1. Hg3Te2Cl2 (I213, no. 199): r2SCAN and r2SCAN+rVV10 static dielectric constant 20.6
2. MnFeF5·2H2O (Imma): r2SCAN+U and HSE06 static dielectric constant 7.3